When BaSrCeSnO6 (Pmmm) is calculated with MACE-MPA-0 (machine-learned potential) (remark: doubtful: the cell and its end members may not have kept one structure), the energy of mixing from Ba2CeSnO6 and Sr2CeSnO6 in the P4/mmm structure is -0.548 meV/atom.